Calculated properties

Within r2SCAN+SOC, SnAl2 (space group P6222) (remark: doubtful: it includes the strain energy of another functional's geometry) is found to have a formation enthalpy of 0.29 eV per atom.

The (10-10) surface of AlInO3 (space group P63/mmc) (8.5 Å film) was studied in HSE06@PBE, where its electron affinity (EA) equals 3.93 eV.